Within DFT (r2SCAN), a Ga vacancy with added H near the interface of Al2SiO5 on GaN(0001) (3.5 Å into the GaN from interface 1, the Ga face, (0001), of GaN against Al2SiO5) (remark: one site in one model; the defect moves or rebonds away from this site; includes a wider rearrangement of the stack; an unsure charge correction; not checked against measurements) is found to have an EB for H relative to H_i 5.1 Å into GaN (EF at GaN VBM, EB > 0 bound) of 1.47 eV.